Computed values

Crystal; Symmetry; Theory; Density of states within about 0.2 eV of the Fermi level [states/eV per atom]
Sn5C; P3m1; DFT (LDA); 0.210